Simulation summary

Compound	Space group	Functional	Result
triclinic Na2Al2Se3S	No. 1	DFT (PBEsol)	ε(0) 9.6
tetragonal SrIrNiP2	No. 119	DFT (r2SCAN)	volume 17.9 A^3/atom